At the MS2 level, the (100) surface of gallium phosphate (GaPO4) (I-4) (10.0 Å thick layer) shows an electron affinity (EA) of 5.15 eV.

At the GGA-PBE level, the (100) ordered Pt2Ge0.5Si0.5 surface (C2/m) (6.6 Å thick layer) (remark: doubtful: it includes the strain energy of another functional's geometry) shows a surface energy of 1.27 J/m2.

According to GGA-PBEsol, the point defect Ba_La in Pt5La (P6/mmm) (1/6 substitution) has a DOS within ~0.4 eV of EF of 0.644 states/eV per atom.

At the r2SCAN+rVV10 level, a free-standing 2D crystal of ordered W0.5Mo0.5Te2 (Pmn2_1) (2-layer) shows a DOS within ~0.2 eV of EF of 0.161 states/eV per atom.

According to PET-OMAD-S (machine-learned potential), Ga7As4Sb3 (R3) has a G_VRH of 34.10 GPa, a VRH Young's modulus of 84.90 GPa, an elastic stiffness constant C11 of 107.5 GPa, an elastic stiffness constant C12 of 32.74 GPa, an elastic stiffness constant C13 of 25.84 GPa and an elastic stiffness constant C33 of 115.5 GPa.

At the SevenNet-0 (machine-learned potential) level, hexagonal BaTiS3 (P63/mmc) shows an enthalpy of formation of -1.69 eV atom⁻¹.

At the GGA-PBEsol level, the (100) Cu5Ni2 surface (C2/m) (12.3 Å thick layer) shows a surface energy of 2.10 J/m2.

At the AM05 level, the point defect Bi_Te in coloradoite (mercury telluride) (x_Bi = 6.25%) (remark: doubtful: the smearing may have much effect on the result) shows a net spin magnetisation per cell of 0.006 μB and a largest atomic spin magnetic moment of 0.001 μB.